compound; case; method; remark; quadrupole coupling C_Q of ¹¹⁵In [MHz]; field-gradient asymmetry η
InGaZnO₄ in the amorphous phase; "In atom (bonded to 6 O; 3.54 Å from the defect) at interstitial H (charge -1; as a hydroxyl; nearest metals Zn at 2.4 Å, Ga at 2.6 Å, In at 2.6 Å, In at 2.9 Å and Zn at 3.2 Å)"; DFT (r2SCAN); "such values missed their lab check, which had only other elements; a learned potential made the glass; it may ionize in a larger cell; metals trap two of the electrons, and in HSE06 such forms are almost never as stable as charge +1; includes a lasting rearrangement of the glass"; -155; 0.37